Computed values

1. HfFeCoGa in F$\bar{4}$3m: hybrid DFT (HSE06) calculated smallest direct gap 0.927 eV, shear modulus (Hill average) 137.8 GPa, Young's modulus (Hill average) 335.5 GPa, elastic constant C11 361.6 GPa, elastic constant C12 116.2 GPa, elastic constant C44 148.9 GPa